First-principles data

## surface reaction SiFI_ads → SiF_ads + I_ads on Ti5Si3(0001), Si/Ti termination
harmonic transition-state theory on rev-vdW-DF2 results
remark: this method missed its lab check on barriers; the program warned about an electronic state; the barrier may be far too high, as the top wasn't joined to the reactant; no saddle, as the path falls straight to the products
log10 of the forward rate constant in s⁻¹ (200 °C): 5.4
log10 of the forward rate constant in s⁻¹ (300 °C): 6.6
log10 of the forward rate constant in s⁻¹ (400 °C): 7.5
log10 of the backward rate constant in s⁻¹ (300 °C, per site at unit coverages): -1.5

## a single Sn adatom at a close-packed step of fcc Co(100)
r2SCAN+rVV10 results
energy at the step's foot relative to the terrace: -0.652 eV

## 5-fold site on the ScF3(100) surface, reaction Sc* + 3 F* + Hdmae(g) → Sc vacancy + ScF2(dmae)(g) + HF(g) (dmae = 2-dimethylaminoethoxide) at a top Sc atom (originally bonded to 5 F), surface area of 1.62 nm² per cell
RPBE//r2SCAN+rVV10 results
remark: r2SCAN+rVV10 missed its lab check on which materials etch; includes a rearrangement of the surface; the vacancy's form may be peculiar to r2SCAN+rVV10
overall reaction energy per atom removed: 4.50 eV

## a-GaZnO (Ga:Zn = 2:1), O atom (neighbours Ga at 1.93 Å (which has 4 O), Ga at 1.94 Å (4 O), Zn at 2.03 Å (4 O), Ga at 2.09 Å (5 O); 3.52 Å from the defect) at an O vacancy holding one H (charge +1; as H on metal; the missing O was bonded to 3 Ga; nearest metals Ga at 1.6 Å, Ga at 2.7 Å, Ga at 3.2 Å, Ga at 3.4 Å and Zn at 3.4 Å)
r2SCAN ΔSCF results
remark: not checked against measurements; a learned potential made the glass; without the cell's charged background, about 0.2 eV higher per unit of positive charge
core-level O 1s binding-energy shift (relative to its element's mean in the defect-free film): 0.10 eV

## beta-SiC, Si_i, 3C polytype, charge +3, spin 1/2, about C3v symmetry, nucleus: C with 4 Si at 1.87 to 1.89 Å, 5.65 Å from the atom with the most spin, mean of 4 alike
DD-PBE0 on HSE06 geometries results
remark: the cell is far too small for this state
isotropic ¹³C hyperfine coupling a: 17.5 MHz
axial ¹³C hyperfine coupling b (A∥ = a + 2b): 0.02 MHz
net spin on the atom (in its Voronoi cell): 0.003 electrons

## hexagonal La2O3 (P-3m1), Cr_La, total spin moment of 4 μB in the -1 charge state and 5 μB in the -2 charge state, with a metastable structure in the -1 charge state
r2SCAN results
remark: one charge is never the lowest (negative U); the spin is unsure
mass-weighted displacement ΔQ between the charge states (-1/-2): 2.32 amu^½ Å
largest displacement of an atom between the charge states (-1/-2): 0.17 Å

## surface reaction NH3_ads → NH2_ads + H_ads on Mo(110) with 6.2 × 10¹⁴ cm⁻² of preadsorbed I, in-plane cell area 1.12 nm²
optB88-vdW//rev-vdW-DF2 results
remark: not checked against measurements
reaction energy (each species adsorbed separately): -0.53 eV

## amorphous In-Ga-Zn-O (In:Ga:Zn = 3:2:1), O atom (bonded to 2 In and 1 Ga; 1.74 Å from the defect) at interstitial H (charge +1; as a hydroxyl; nearest metals Zn at 2.4 Å, Ga at 2.5 Å, Zn at 2.5 Å, In at 2.9 Å and In at 3.1 Å)
LAK on r2SCAN geometries results
remark: such values missed their lab check; a learned potential made the glass; the sign means little, as η is near 1
quadrupole coupling C_Q of ¹⁷O: 4.75 MHz

## SiHMe3 adsorbed on bare GaAs(110), coverage 0.74 per nm², intact
ωB97M-V//r2SCAN+rVV10 results
remark: the same calculation in r2SCAN+rVV10 missed its lab check
adsorption energy (negative if bound): -0.72 eV

## initially bare Si(111), with adatoms and rest atoms (2×2), after adsorbing 3.9 HCl per nm², reaction HCl(g) → HCl(surface, split or whole), 1.53 nm² cell
r2SCAN+rVV10 results
remark: this method missed its lab check on metals; a rebuilt layer, which a real surface needn't reach
mean reaction energy (from zero up to this coverage): -2.74 eV
mean reaction energy (from 2.0 per nm² up to this coverage): -2.56 eV

## amorphous In-Ga-Zn-O (In:Ga:Zn = 2:1:2), Ga atom (bonded to 4 O; 3.81 Å from the defect) at an O vacancy with one H 2.1 Å away (charge -1; as H on metal; the missing O was bonded to 3 In and 1 Zn; the metals nearest to the vacant site are Zn at 1.7 Å, In at 1.7 Å, In at 2.1 Å, In at 2.6 Å and Zn at 3.6 Å)
HSE06 on r2SCAN geometries results
remark: such values missed their lab check; a learned potential made the glass; it may ionize in a larger cell; metals trap two of the electrons, and in HSE06 such forms are almost never as stable as charge +1
quadrupole coupling C_Q of ⁷¹Ga: -16.7 MHz

## single Fe adatom on a clean WC(0001) slab terminated by W
transition-state theory on RPBE with r2SCAN+rVV10's prefactor results
remark: the same calculation in r2SCAN+rVV10 missed its lab check on barriers
rate per path of hopping in the easiest direction (25 °C): 7.5e+07 s⁻¹
rate per path of hopping in the easiest direction (100 °C): 6.2e+08 s⁻¹
rate per path of hopping in the easiest direction (250 °C): 6.9e+09 s⁻¹
rate per path of hopping in the easiest direction (400 °C): 2.6e+10 s⁻¹

## elementary step SiHCl3* → SiHCl2* + Cl* on Mo3Si(110) (Si termination) with CO pre-adsorbed at 3.0 per nm², in-plane cell area 1.35 nm²
r2SCAN+rVV10//rev-vdW-DF2 results
remark: the same calculation in rev-vdW-DF2 missed its lab check on clean surfaces' barriers; DFT didn't follow the whole path
activation barrier from the adsorbed reactant: 0.12 eV
reverse activation barrier from the separately adsorbed products: 1.00 eV

## the reaction SiBr3N(CH3)2* → SiBr2N(CH3)2* + Br* on Mo/Si-terminated tetragonal MoSi2(110)
rev-vdW-DF2 results
remark: this method missed its lab check; further bonds break past the saddle
energy of the transition state relative to the gas-phase reactant: -2.13 eV

## W (Im-3m), ordered substitutional alloy with Hf occupying 1/16 of the W sites, W15Hf (Pm-3m), neutral cell, [100] uniaxial tension with lateral and shear stresses relaxed
RPBE results
remark: not checked against measurements; earlier instabilities weren't tested
ideal tensile strength (first peak of the true stress): 26.7 GPa
engineering tensile strain at the peak stress: 15 %
change in the ideal tensile strength from the pure host's: -2.5 %

## adsorbate-free TiN(100), reaction AlEt3 → AlEt2* + Et* (dissociative adsorption), A = 1.16 nm² per surface cell
RPBE//r2SCAN+rVV10 results
remark: r2SCAN+rVV10 missed its lab check on barriers
activation barrier (from the adsorbed state): 1.20 eV
transition-state energy (relative to the separated reactants): 1.14 eV
reverse barrier: 0.03 eV

## Ni2Al3 (P-3m1), Cl trapped at a vacancy of Al, the lowest of the inequivalent Al sites
r2SCAN results
remark: not checked against measurements; the lowest interstitial has a host atom off its site, which may take a high barrier to reach; in the undisturbed crystal it would dissolve less, bind to vacancies much more strongly and perhaps move faster; includes the vacancy's move to another kind of site
log10 of the vacancies per host atom needed to trap half of the Cl (100 °C): -34.8
log10 of the vacancies per host atom needed to trap half of the Cl (400 °C): -19.5
log10 of the vacancies per host atom needed to trap half of the Cl (800 °C): -12.4

## amorphous In-Ga-Zn-O (In:Ga:Zn = 1:1:2), Zn atom (bonded to 4 O; 2.95 Å from the defect) at an O vacancy (charge +2; the missing O was bonded to 2 In and 2 Zn; nearest metals Zn at 2.3 Å, In at 2.3 Å, In at 2.4 Å, Zn at 2.9 Å and Zn at 3.2 Å)
LAK on r2SCAN geometries results
remark: such values missed their lab check; a learned potential made the glass; includes a lasting rearrangement of the glass
quadrupole coupling C_Q of ⁶⁷Zn: -31.4 MHz

## α-cristobalite SiO2(101) with 4.9 single silanols per nm², band of the scissor of CH2 bonded to C and Ru (mixed with the C-C stretch of CH2 bonded to C and Ru; antisymmetric deformation of CH3 bonded to C; 2 modes per cell) at the reacting site after the step O-H* + Ru(EtCp)(dmpd) → O-Ru(dmpd)* + EtCpH (dmpd = 2,4-dimethylpentadienyl), 1.6 nm² cell
r2SCAN+rVV10 results
remark: the product may have lower forms
share of the named motion in the band: 46 %

## Ni2Si (Pnma), He trapped at a vacancy of Si, He next to 10 Ni
PBEsol on rescaled r2SCAN geometries results
remark: not checked against measurements
binding energy of interstitial He to the vacancy (positive if they attract, without zero-point energy): 2.67 eV
binding energy of interstitial He to the vacancy (positive if they attract, with zero-point energy from r2SCAN): 2.71 eV

## alpha-AlF3, Ag_i
r2SCAN with HSE06 band edges results
remark: a lower state may be missing; the guest may have taken a host atom's site; such peaks were too low in GaN
emission peak if radiative (hole capture at charge -1): 5.89 eV

## dicobalt hexacarbonyl tert-butylacetylene adsorbed on a free monolayer of WS2, molecular adsorption, coverage 0.72 nm⁻²
r2SCAN+rVV10 results
remark: not checked against measurements
adsorption energy (negative if bound): -0.76 eV

## baddeleyite-type HfO2, (C_O + Sn_Hf) complex, charge +1, spin 1/2, on the O site with 3 Hf at a mean 2.08 Å, about C1 symmetry, nucleus: Hf with 7 O at 2.04 to 2.25 Å, 3.07 Å from the atom with the most spin
DD-PBE0 on HSE06 geometries results
remark: this charge is never the stable one; the isotropic part lacks core polarization
isotropic ¹⁷⁷Hf hyperfine coupling a: 20.4 MHz
axial ¹⁷⁷Hf hyperfine coupling b (A∥ = a + 2b): 1.57 MHz

## wurtzite GaN (P63mc), Ca on Ga's site next to Sc on Ga's site, charge 0, spin 1/2, about C1 symmetry
PBEsol on HSE06 geometries results
net spin on all the Ca atoms: 0.03 electrons
net spin on all the Ga atoms: 0.00 electrons
net spin on all the N atoms: 0.97 electrons
net spin on all the Sc atoms: 0.00 electrons

## substitutional Ga impurity at a lattice site 4.4 Å beneath the (10-11) surface of Ru
rev-vdW-DF2 results
remark: this method missed its lab check on pure metals
substitution energy (Ga taken from gaseous GaH3 minus 3/2 H2, Ru returned to solid Ru): -1.50 eV

## gaseous Sb(OH)(OiPr)2, name: hydroxodiisopropoxoantimony
binary-encounter-Bethe (BEB) theory on G0W0 levels//ωB97X-D3(BJ) results
remark: this method missed its lab check
peak total electron-impact ionization cross section: 27.0 Å²

## a-InGaO (In:Ga = 2:1), sample 7, generated by quenching, no defect introduced
r2SCAN ΔSCF results
remark: such values missed their lab check; a learned potential made the glass
change in the mean binding-energy difference O 1s less In 3d (relative to crystalline In2O3): -0.02 eV
change in the mean binding-energy difference O 1s less Ga 2p (relative to crystalline β-Ga2O3): -0.51 eV

## hydroxylated anatase TiO2(001) at a terminal OH coverage of 4.7 nm⁻², surface Ti atom (bonded to 5 O, and to N of the adsorbate; 1.6 Å below the adsorbate-free surface's top heavy atom) beside intact adsorbed BuNH2, coverage 0.78 × 10¹⁴ cm⁻²
PBEsol ΔSCF on r2SCAN+rVV10 geometries results
remark: the real surface's full reconstruction is left out; at best metastable, as a reacted form is lower; less sure for a transition metal in a compound
core-level Ti 2p3/2 binding-energy shift (relative to the substrate's own line): -0.12 eV

## amorphous Ga-Zn oxide (Ga:Zn = 1:1), Zn atom (bonded to 4 O; 2.88 Å from the defect) at an O vacancy holding one H (charge +1; as H on metal; the missing O was bonded to 3 Ga; nearest metals Ga at 1.9 Å, Ga at 2.4 Å, Ga at 2.8 Å, Zn at 2.9 Å and Zn at 3.4 Å)
r2SCAN results
remark: such values missed their lab check; a learned potential made the glass
quadrupole coupling C_Q of ⁶⁷Zn: 13.4 MHz
field-gradient asymmetry η: 0.36

## dimerized Si0.5Ge0.5(100) with OH at the Si end and H at the Ge end of each dimer, on alternating sides of the row, etch step (*Ge)2(*GeH)Si(OH) + HF(g) + HF(g) → (*Ge)(*GeH)SiF(OH) + *GeH + HF(g) (HF breaking the Si-Ge back bond, with a second HF as the proton's relay), reacting Si: initial d(Si-O) = 1.66 Å, d(Si-Ge) = 2.39, 2.39, 2.46 Å, 2.39 Å bond broken, 1.22 nm² supercell
HSE06-D3(BJ)//r2SCAN+rVV10 results
remark: not checked against measurements; a better way to the gas may need less; one random arrangement of the alloy
desorption energy of the gaseous product: 0.30 eV

## amorphous In-Zn oxide (In:Zn = 1:1), O atom (bonded to 2 In and 1 Zn; 1.58 Å from the defect) at interstitial H (charge -1; as a hydroxyl; nearest metals In at 2.5 Å, In at 2.5 Å, In at 2.7 Å, Zn at 2.8 Å and In at 2.9 Å)
r2SCAN results
remark: not checked against measurements; a learned potential made the glass; it may ionize in a larger cell; metals trap two of the electrons, and in HSE06 such forms are almost never as stable as charge +1; without the cell's charged background, about 0.2 eV higher per unit of positive charge; with the core hole its sign may differ
initial-state O 1s binding-energy shift (relative to its element's mean in the defect-free film): -0.14 eV
initial-state O 1s binding-energy shift (relative to the same atom without the defect): 0.58 eV

## GeO2 on Ge(001) (model 2), Ge dangling bond (backed by three Ge) (charge -1; 0.3 Å into the amorphous GeO2 from the interface; nearest its centre are Ge at 0.0 Å, Ge at 2.5 Å and Ge at 2.6 Å) in a stack
PBEsol on HSE06 geometries results
remark: atoms' shifts narrowly missed their lab check; one small model of the interface
initial-state Ge 2p binding-energy shift caused by the defect (one atom 0.0 Å from the defect's centre): -0.83 eV
initial-state Ge 2p binding-energy shift caused by the defect (one atom 2.5 Å from the defect's centre): -0.45 eV
initial-state Ge 2p binding-energy shift caused by the defect (one atom 2.6 Å from the defect's centre, the lower in value of 2 sorts there): -0.60 eV
initial-state Ge 2p binding-energy shift caused by the defect (one atom 2.6 Å from the defect's centre, the higher in value of 2 sorts there): -0.46 eV
initial-state O 1s binding-energy shift caused by the defect (one atom 3.0 Å from the defect's centre): -0.10 eV
initial-state O 1s binding-energy shift caused by the defect (one atom 3.5 Å from the defect's centre): -0.21 eV